Simulation summary

AgSbBr4 (No. 10), at 1 GPa
functional: LDA
length of lattice vector a: 6.228 angstrom
unit-cell edge length b: 3.987 angstrom
c: 6.708 angstrom
mass per unit volume: 5.482 g/cm3
mean nearest-neighbour (NN) spacing: 2.735 angstrom

Sn3Co2RhSc3 (No. 189)
functional: GGA-PBE
length of lattice vector a: 7.394 angstrom
c: 3.473 angstrom